Computed values

At the LC-ωPBE-D3(BJ)/SMD//B3LYP-D4 level, the Sn–O bond-breaking reaction of H3PO4 with the Sn(OH)3-OSn(OH)2CH3 cluster (Sn-oxo photoresist model) in water (plus 3 explicit H2O, etchant conc. 1 M, route beginning with attachment of the incoming group to the metal) (remark: this method missed its lab check; no saddle was found, so a constrained structure stands in for it; in ωB97M-V/SMD it lies below a neighboring minimum, so is no barrier from that side; includes the metal's uptake of water; the metal may hold too few waters; forms with a further bridge, which can be much lower, were left out) shows a G(TS2) − G(separated reactants) for the Sn–O bond-breaking step at 25 °C of -37.2 kJ mol⁻¹.

At the rev-vdW-DF2 level, RuCl2 adsorbed on Al-terminated RuAl(100) shows a shortest Ru–Al bond length between adsorbate and surface of 2.53 Å, a shortest bond between an Ru atom of the adsorbate and an Ru atom of the surface of 3.10 Å, a shortest Cl–Al bond length between adsorbate and surface of 2.33 Å and a Ru–Cl bond distance in the adsorbate of 2.38 Å.

According to HSE06-D3(BJ)//r2SCAN+rVV10, bis(acetylacetonato)dicarbonylruthenium adsorbed on a full inhibitor layer of bis(dimethylamino)dimethylsilane (bound by SiMe2(NMe2)2 + H* → SiC4H12N* + C2H7N; 2.1 per nm²), less one molecule per cell, on amorphous SiO2 with 4.1×10¹⁴ OH/cm² (simulation cell cross-section 1.45 nm²) (remark: not checked against measurements; one patch of a glass that a learned potential made; the reference layer relaxed to a lower form; the slab has a lower form) has a molecular adsorption energy (negative if bound) of -1.19 eV.

At the detailed balance with unit sticking on rev-vdW-DF2 level, atomic F adsorbed on Mo/N-terminated β-Mo2N(001) (remark: this method missed its lab check on binding energies) shows a desorption rate constant at 200 °C, log10(k/s⁻¹) of -41.8, a desorption rate constant at 300 °C, log10(k/s⁻¹) of -32.0 and a desorption rate constant at 400 °C, log10(k/s⁻¹) of -25.1.

According to rev-vdW-DF2//r2SCAN+rVV10, the removal of one surface atom as MoCl5(g) on initially bare Mo(110), after adsorbing 7.2 Cl per nm² (0.84 nm² cell) (remark: not checked against measurements; an upper bound) has an E_removal (easiest site found, any ligands from the surface) of 10.83 eV.

According to r2SCAN+rVV10, a shorted capacitor of tetragonal (P4mm) PbTiO3 (001) between Ir-ended IrAl(001) electrodes (16 cation planes thick, ending in TiO2 below and PbO above, CsCl-type IrAl strained to fit the film, abrupt single-domain model, polarized toward the top interface, planes counted from the interface that the polarization points away from) (remark: not checked against measurements; the electrode is strained by up to 8.3%) has a Bader charge averaged over the cations in cation plane 1 of 2.23 e, a Bader charge averaged over the cations in cation plane 2 of 1.43 e, a Bader charge averaged over the cations in cation plane 3 of 2.28 e, a Bader charge averaged over the cations in cation plane 4 of 1.43 e, a Bader charge averaged over the cations in cation plane 5 of 2.29 e and a Bader charge averaged over the cations in cation plane 6 of 1.43 e.

At the optB88-vdW//rev-vdW-DF2 level, the decomposition of the HBr adsorbate to Br and H adatoms on silicon-terminated tetragonal MoSi2(112) (remark: not checked against measurements) shows a reaction energy E_rxn, non-interacting separate adsorbates of -1.83 eV.

According to r2SCAN+rVV10, a pseudomorphic V overlayer on Co(0001) (2 monolayers) has a Φ of 5.64 eV, a minimum first-layer–substrate Co distance of 2.59 Å, a first-layer Bader charge per atom of 0.26 e, a top-layer spin magnetic moment per atom (Hirshfeld, absolute value) of 0.16 μB and a surface-layer d-band centre with respect to the Fermi level of 0.72 eV.

According to DFT-LDA, layered hexagonal (held flat) AlN with Sc on 33.3% of the cation sites (clamped to the wurtzite phase's (0001) plane at -1% biaxial strain, one quasi-random Al32Sc16N48 cell) (remark: not checked against measurements) has a relative energy with respect to the wurtzite film of 246.0 meV per formula unit.

According to r2SCAN+rVV10, a C atom (in CH3; bonded to 3 H, and to Ta of the surface; one of 2 alike) of reacted InMe3 (split into CH3In (on Ta) and 2 × CH3 (on Ta)) on clean, distorted cubic TaN(100) surface (surface concentration Γ = 0.65 nm⁻²) (remark: the thin slab distorts; the surface is metastable, as it has a lower form; other products may be lower) has a d_C-H of 1.10 Å, an adsorbate–surface C–Ta bond length of 2.23 Å and a z − z(top heavy atom of the adsorbate-free surface) of 1.7 Å.

According to HSE06 ΔSCF on r2SCAN+rVV10 geometries, an F atom (in F3S; bonded to S; F-S 1.61 Å) of reacted SF6 (split into F3S (on Si) and 3 × F (on Si)) on bare Si(100) in the p(2×2) buckled-dimer reconstruction (surface concentration Γ = 0.85 nm⁻²) (remark: not checked against measurements; other products may be lower; less sure, as electrons probably drifted into a level that the hole pulls down) has a F 1s core-level shift (CLS) from the line of F bound to S in gas-phase SF6 of -3.59 eV.

According to HSE06-D3(BJ)//r2SCAN+rVV10, the reaction Ge-H* + Sn(NMe2)4 → Ge-Sn(NMe2)3* + HNMe2 (ligand exchange on a hydrogen-ended surface) on Ge(100)-(2×1), with one H on each dimer atom (1.28 nm² cell) (remark: not checked against measurements) has a ΔE‡ (from the adsorbed state) of 0.23 eV, an apparent activation energy (TS relative to the separated reactants) of -0.65 eV, an activation energy of the reverse reaction starting from the adsorbed products of 1.23 eV and an overall activation energy, largest rise from any state to a later one, with desorption included of 0.23 eV.

According to LAK ΔSCF on r2SCAN geometries, an O atom (of a hydroxyl; neighbours Zn at 2.01 Å (which has 4 O), In at 2.28 Å (6 O), In at 2.30 Å (5 O); H at 0.987 Å; 0.99 Å from the defect) at interstitial H (charge +1; as a hydroxyl; nearest metals Zn at 2.4 Å, In at 2.6 Å, In at 2.7 Å, Zn at 2.9 Å and Zn at 3.0 Å) in InGaZnO4 quenched into the amorphous state at 3 K ps⁻¹ (remark: a learned potential made the glass; without the cell's charged background, about 0.2 eV higher per unit of positive charge) has an O 1s binding energy relative to the average for oxygen in the defect-free film of 1.93 eV.

According to B2GP-PLYP-D3(BJ)//ωB97X-D3(BJ), gaseous InH2(NHtBu) (name: (tert-butylamido)dihydridoindium) (remark: not checked against measurements) has a vertical IE of 8.22 eV, an AIE of 7.65 eV, an adiabatic electron affinity of 0.33 eV and a VDE (anion) of 1.07 eV.

At the r2SCAN meta-GGA level, an In atom (neighbours O at 2.01, 2.12, 2.17, 2.40 and 2.51 Å; nearest metal Zn at 3.13 Å; 2.28 Å from the defect) at an O vacancy (charge +2; the missing O was bonded to 1 In and 2 Zn; nearest metals In at 2.3 Å, Zn at 2.6 Å, Zn at 2.9 Å, Zn at 2.9 Å and Zn at 3.1 Å) in amorphous mixed oxide of indium, gallium and zinc in the atomic proportions 1:3:6 (remark: such values missed their lab check, which had only other elements; a learned potential made the glass; the sign means little, as η is near 1) shows a ¹¹⁵In NMR quadrupolar coupling parameter C_Q of 284 MHz and a η_Q of 0.91.

At the ωB97M-V/SMD//B3LYP-D4 level, the first intermediate in the aqueous cleavage of the Si-Si bond of Si(OH)-Si across the dimer of a nine-atom cage cut from Si(100) and capped with H (a cluster model of silicon) by F⁻ (3 further explicit waters, etchant at 1 mol/L, associative path; at this point: adduct) shows a Si-Si Wiberg bond order (bond to the leaving group) of 0.89, an IAO partial charge of the central Si of 0.81 e, a leaving-silicon IAO charge of -0.03 e and a new-bond Si–F Wiberg index of 0.34.

According to r2SCAN+rVV10//rev-vdW-DF2, *CH3NH → *CH3N + *H on the Al/Sc-terminated Al3Sc(111) facet (remark: the same calculation in rev-vdW-DF2 missed its lab check) has a reaction barrier measured from the adsorbed reactant of 0.84 eV.

According to ωB97M-V//ωB97X-D3(BJ), the gas-phase dissociation AsMe2(iPr)⁺ → AsMe(iPr) + CH3⁺ (remark: not checked against measurements) has a dissociation energy D_0 of 4.75 eV.

According to HSE06-D3(BJ) on r2SCAN+rVV10 geometries, a trilayer with WSe2 outer layers, a MoSe2 middle layer and an AbA CaC AbA arrangement (stacking order: bottom → top, anions: uppercase, in-plane lattices: strained to match) (remark: not checked against measurements) has a potential step (top vacuum minus bottom vacuum) of 0.0 mV and a 2D electric polarization along the upward surface normal of 0.000 pC/m.

According to PBE0-D3(BJ) on r2SCAN+rVV10 geometries, the reaction B-C + HF → B-F + H-C of one molecule with one B-C bond in amorphous SiBCN containing 8 atomic percent hydrogen (modeled as Si28B24N54C8H10) (attack on B bonded to 2 N and 1 C, at one 1.59 Å bond chosen for a low-energy TS, the leaving C linked to 3 B and 1 Si with angles of 99°, 116° and 126° to that bond) (remark: barely checked against measurements; the glass is a bond-switching model; this glass's gap and easiest reactions may be those of defects; probably about 0.2 eV too low, to judge by coupled cluster on molecules) has a barrier height ΔE‡ relative to the infinitely separated molecule and glass of 0.22 eV and an activation energy relative to the molecule's lowest-energy state next to the bond of 0.96 eV.

At the r2SCAN meta-GGA level, an Al_Ru center in hcp Ru (space group P63/mmc) (remark: the same calculation in PBEsol missed its lab check) shows a relaxation volume of 0.6 Å³, a biaxial strain coefficient of the formation energy, (001) plane, tensile strain positive of 16 meV/% and a ∂E_form/∂ε for [100] uniaxial loading with free lateral relaxation, tensile strain positive of 6 meV/%.

According to DFT-LDA, sphalerite-structure AlN:Yb (8.33 at.% of cations) (0 GPa, Al44Yb4N48 quasirandom supercell, single configuration) (remark: not checked against measurements) has a unit-cell edge length a of 4.403 Å.

At the HISS level, the Sn_Hf-V_O associate in baddeleyite-type HfO2 (O site with Hf coordination number 3 and average bond distance 2.08 Å, supercell moment 0 μB for charge +2, 1 μB for charge +1, metastable atomic arrangement for charge +1) (remark: one charge is never the lowest (negative U); such values missed their lab check) shows an E(q = +2, R_eq of q = +1) − E(q = +2, R_eq of q = +2) of 1.78 eV, a Huang-Rhys parameter for charge state +2, from the relaxed geometry of charge state +1 of 55, an effective phonon frequency ħΩ for charge state +2 in the +2/+1 configuration coordinate diagram of 29 meV, an E(q = +1, R_eq of q = +2) − E(q = +1, R_eq of q = +1) of 1.62 eV, a Huang-Rhys parameter for charge state +1, from the relaxed geometry of charge state +2 of 49 and an effective phonon frequency ħΩ for charge state +1 in the +2/+1 configuration coordinate diagram of 29 meV.

According to HSE06 (partly with r2SCAN force constants) + T-matrix and Boltzmann transport, a Nb_C center in 3C-SiC (relaxed off-site Nb, interstitial–vacancy-like configuration, defect charge +3, excluding scattering by free electrons and holes) (remark: the same calculation in r2SCAN missed its lab check on dopants that give free carriers; the defect's scattering is probably a little low; may not be converged in the phonon mesh) has a defect concentration for a 10% reduction in lattice thermal conductivity at 300 K of 1.2e+18 cm⁻³ and a defect concentration for a 50% reduction in lattice thermal conductivity at 300 K of 2.4e+19 cm⁻³.

At the detailed balance with unit sticking on rev-vdW-DF2 level, CH3CH2NHCH3* on Rh(111) (remark: this method missed its lab check on binding energies) shows a desorption rate constant at 200 °C, log10(k/s⁻¹) of 2.9, a desorption rate constant at 300 °C, log10(k/s⁻¹) of 5.4 and a desorption rate constant at 400 °C, log10(k/s⁻¹) of 7.1.

According to optB88-vdW//rev-vdW-DF2, CH3C(CH2)CH3/TiN(100) with mixed N/Ti termination (remark: the same calculation in rev-vdW-DF2 missed its lab check) has an E_ads (negative if bound) of -0.76 eV and a formation energy w.r.t. CH4(g) + H2(g) of 2.51 eV.

At the r2SCAN+rVV10 level, a PbTiO3(001) thin-film capacitor (polar tetragonal P4mm phase) with TiN(001) electrodes at zero bias (short circuit) (17 cation planes thick, ending in TiO2, rock-salt TiN strained to fit the film, abrupt single-domain model) (remark: not checked against measurements; the electrode is strained by up to 8.1%; carriers spilled into the film in r2SCAN+rVV10, so barriers and fields reflect a pinned band edge, not the interface) shows an out-of-plane polarization ratio P_mid-film/P_bulk of 87 %.

At the PBEsol on rescaled r2SCAN geometries level, a N_i center in Hf (space group P63/mmc) (preferred site, N with 6 Hf nearest neighbors, NH3 as N source and H2 as by-product) (remark: the same calculation in r2SCAN missed its lab check on heats of solution) shows a solution energy without ZPE correction of -2.90 eV and an E_sol incl. r2SCAN ZPE of -3.32 eV.

At the ωB97M-V//ωB97X-D3(BJ) level, the gas-phase dissociative ionization e⁻ + GaH(NMe2) → Ga(NMe2)⁺ + H + 2 e⁻ (remark: not checked against measurements) shows a thermochemical reaction threshold ΔE(0 K) of 8.63 eV.

According to r2SCAN meta-GGA, a Zn atom (with a share of the trapped electrons; neighbours O at 1.92 and 1.97 Å; nearest metal Zn at 2.39 Å; 1.49 Å from the defect) at an O vacancy (charge 0; the missing O was bonded to 4 Zn; nearest metals Zn at 1.5 Å, Zn at 1.8 Å, Zn at 1.9 Å, Zn at 2.8 Å and Zn at 3.3 Å) in amorphous mixed oxide of indium, gallium and zinc in the atomic proportions 1:1:4 (remark: such values missed their lab check; a learned potential made the glass) has a ⁶⁷Zn quadrupole coupling C_Q (eQV_zz/h) of 37.0 MHz and a η_Q of 0.61.

At the RPBE on rescaled r2SCAN geometries level, a freestanding 1.11-nm-thick (111)-oriented thin film of Ir (space group Fm-3m) (conduction along [1-21] at 300 K, 5 atomic planes thick) (remark: not checked against measurements) shows a width-normalized ballistic conductance of 25.0 G₀/nm, a Sharvin conductance per unit cross section G_Sh/A of 1.73 ×10¹⁵ S/m², a ballistic conductance per area normalized to the bulk value of 0.875 and a fraction of bulk conductivity at the same constant scattering time of 0.741.

According to LC-ωPBE-D3(BJ)/SMD//B3LYP-D4 with no outer waters, the formation of [In(C2H3N3)2(H2O)4]³⁺ from [In(C2H3N3)(H2O)5]³⁺ and C2H3N3 in water with loss of H2O (ligand, in any protonation state: 1,2,4-triazole) (remark: the same calculation in ωB97M-V/SMD missed its lab check; the method's mean absolute error on like measurements is 8.8 log units) has a log₁₀ K_bind (25 °C) of 2.1.